Simulation summary

Crystal, Symmetry, Functional, Result
CsCoO₂ (cesium cobalt oxide), P2₁, r²SCAN+U, ρ 5.15 g/cm3; formation energy with respect to competing phases 22 meV per atom
Na₂B₂S₅, Cmcm, PBE, ρ 1.60 g/cm3; E_coh per atom 4.04 eV/atom